First-principles data

Crystal	Space group	Method	Result
cubic MnCo₇	Fm-3m, #225	DFT-PBEsol	lowest optical phonon at the zone centre (negative if imaginary) 132.7 cm⁻¹
SrZnO2	R-3m	HLE17	hole mass (harmonic mean over directions) 1.728 m_e